First-principles data

formula  symmetry  case  functional  result  experiment
Bi2FeTe5Zn  #2  -  r2SCAN+rVV10  ρ 6.87 g/cc; E_compound − E_competing phases 32 meV per atom; energy of cohesion 2.95 eV atom⁻¹  -
Br9Cs3Cu2  #167  -  r2SCAN  ρ 4.39 g/cc; E_compound − E_competing phases 58 meV per atom; energy of cohesion 2.61 eV atom⁻¹  -
Ca2CuZnSn2  P3m1  -  r2SCAN  ρ 5.34 g/cc; E_compound − E_competing phases 27 meV per atom; energy of cohesion 3.19 eV atom⁻¹; Fermi-level density of states 0.34 per eV per atom  -
Ag2Bi4La2Pd  #63  -  r2SCAN+rVV10  ρ 10.03 g/cc; E_compound − E_competing phases 25 meV per atom; energy of cohesion 3.93 eV atom⁻¹; Fermi-level density of states 0.44 per eV per atom  -
FIr2O3  #2  -  r2SCAN  ρ 11.33 g/cc; E_compound − E_competing phases 67 meV per atom; Fermi-level density of states 0.34 per eV per atom  -
Hf2O5Sr  #71  -  r2SCAN  ρ 8.34 g/cc; E_compound − E_competing phases 182 meV per atom; energy of cohesion 7.12 eV atom⁻¹  -
PtVO2  Pm  -  r2SCAN+U  ρ 9.63 g/cc; E_compound − E_competing phases 96 meV per atom; Fermi-level density of states 0.41 per eV per atom  -
TiVGe  P-62m  -  revTPSS  ρ 6.41 g/cc; Fermi-level density of states 0.98 per eV per atom  -
Ti2RuO5  Pmn21  -  r2SCAN+U  ρ 5.35 g/cc; E_compound − E_competing phases 56 meV per atom; Fermi-level density of states 0.12 per eV per atom  -
O7PTmW  #14  -  r2SCAN+rVV10  ρ 6.54 g/cc; E_compound − E_competing phases 72 meV per atom  -
BiLuO6Sn  #2  -  r2SCAN+rVV10  ρ 8.91 g/cc; energy of cohesion 5.21 eV atom⁻¹  -
Ga3N4Y  #31  -  r2SCAN  ρ 5.78 g/cc; E_compound − E_competing phases 140 meV per atom; energy of cohesion 4.81 eV atom⁻¹  -
Ge3Si  P-4m2  -  r2SCAN  ρ 4.63 g/cc; E_compound − E_competing phases 8 meV per atom; energy of cohesion 4.07 eV atom⁻¹  -
Ga5HfO3  #14  spin-paired calculation  r2SCAN  ρ 6.92 g/cc; energy of cohesion 4.82 eV atom⁻¹; Fermi-level density of states 0.142 per eV per atom  -
wurtzite MgS  P63mc  -  r2SCAN+rVV10  ρ 2.08 g/cc; energy of cohesion 4.10 eV atom⁻¹  MgS (Fm-3m): density 2.68 g/cm³ (pycnometry), cohesive energy 185 kcal/mol (six-coordinate structure)
Ga2MnSi3  #65  -  r2SCAN  ρ 4.30 g/cc; E_compound − E_competing phases 77 meV per atom; energy of cohesion 3.86 eV atom⁻¹; Fermi-level density of states 0.22 per eV per atom  -
LaCmAu2  #57  -  r2SCAN  ρ 12.26 g/cc; E_compound − E_competing phases 5 meV per atom; energy of cohesion 4.49 eV atom⁻¹; Fermi-level density of states 0.60 per eV per atom  -
As2Sb4Te3  #164  -  r2SCAN+rVV10  ρ 6.41 g/cc; E_compound − E_competing phases 29 meV per atom; energy of cohesion 2.80 eV atom⁻¹; Fermi-level density of states 0.05 per eV per atom  -
LiMnFeO3  Cm  -  r2SCAN+U  ρ 3.92 g/cc; E_compound − E_competing phases 32 meV per atom  -
BHf2  #12  -  r2SCAN  ρ 12.58 g/cc; E_compound − E_competing phases 22 meV per atom; energy of cohesion 6.82 eV atom⁻¹; Fermi-level density of states 0.42 per eV per atom  -
As3Pd5  #59  -  r2SCAN+rVV10  ρ 9.69 g/cc; E_compound − E_competing phases 57 meV per atom; energy of cohesion 4.25 eV atom⁻¹; Fermi-level density of states 0.53 per eV per atom  -
As6Mo2SnSr  #1  -  r2SCAN  ρ 6.55 g/cc; E_compound − E_competing phases 147 meV per atom; energy of cohesion 3.67 eV atom⁻¹; Fermi-level density of states 0.24 per eV per atom  -
CaNi3Se4  #51  -  r2SCAN  ρ 5.79 g/cc; E_compound − E_competing phases 55 meV per atom; energy of cohesion 4.06 eV atom⁻¹  -
Mg2Al4ZrSiN8  Pm  -  r2SCAN  ρ 3.65 g/cc; E_compound − E_competing phases 62 meV per atom; energy of cohesion 5.65 eV atom⁻¹  -